We ran LAK on r2SCAN geometries on an O atom (bonded to 3 In; 3.84 Å from the defect) at interstitial H (charge +1; as a hydroxyl; nearest metals Ga at 2.3 Å, In at 2.5 Å, Ga at 2.5 Å, Zn at 2.6 Å and Ga at 2.7 Å) in amorphous InGaZnO$_4$ cooled from the melt at 270 K/ps (remark: such values missed their lab check; a learned potential made the glass) and found that its quadrupole coupling C_Q of ¹⁷O is 3.92 MHz.